r2SCAN run on TiSi2-type titanium digermanide, Pt as a dilute alloying solute (remark: it replaces Ge; with a chemical potential of 0.0 eV for the replaced atom) finished: solution energy relative to the elemental solute = 0.05 eV
HSE06 run on Ge5Si11 [Cm], (100) surface, ending in GeSi3 over Ge2Si2, GeSi3 and GeSi3, from the bulk band edges finished: electron affinity χ = 4.0 eV
HSE06 run on beta-K2SO4-type rubidium tetrachlorocobaltate(II), (001)-oriented surface, Rb termination above 2 Cl, pattern: 1 of 2 that end so, from the bulk band edges finished: E_vac − E_VBM = 6.6 eV
HSE06 run on AgHg₂GaS₄ [I4̄2m], Hg-on-Ag antisite (HgAg) finished: (0/1+) donor level above the valence band = 1.19 eV, donor ionization energy (0/1+) = 0.00 eV
HSE06 run on BZO [I4/mcm], H interstitial (Hᵢ) finished: (1−/1+) transition level above the valence band = 3.98 eV, (1−/1+) transition level below the conduction band = 0.71 eV
HSE06 run on Zr0.625Hf0.375O2 [P21/c], random alloy finished: calculated band gap = 5.3 eV
r2SCAN+rVV10 run on C10H16Cl4CuN2 [P1] finished: energy above hull (E_hull) = 141 meV/atom, cohesive energy E_c = 4.31 eV/atom, crystallographic density D_x = 1.72 g/cm^3
HSE06 run on BaSr₂MgSi₂O₈(112̄0) surface [P3̄m1], 2 O termination above BaSr₂MgSi₂O₄, from the bulk band edges finished: electron affinity χ = 0.5 eV
HSE06 run on IGZO [P2/m], Li–Al defect pair (LiZn–AlGa), long-range-ordered alloy (remark: shallow levels aren't counted) finished: most positive stable charge state = 1 e, lowest stable charge state = -1 e
r2SCAN with HSE06 band edges run on stannite-type CuZn₂GaSe₄, Si atom occupying a Ga lattice site (SiGa), growth conditions most conducive to defect formation finished: formation energy at the VBM for charge state +1 = -0.37 eV, formation energy at the VBM for charge state 0 = 1.42 eV, formation energy at the VBM for charge state -1 = 3.46 eV
r2SCAN run on Zn₄B₆O₁₂Se [I4̄3m], neutral missing O atom (VO), in the oxygen-rich limit finished: formation energy before relaxation = 7.03 eV, ΔM_net = 0.0 μB
r2SCAN run on ZnBe₃Se₄(310) surface [P4̄3m], Be (out of Be₂Se₂) termination above Se (out of ZnBeSe₂), Be₂Se (out of Be₂Se₂), BeSe₂ (out of ZnBeSe₂) and Be₂Se₂, from the bulk band edges finished: electron affinity χ = 3.0 eV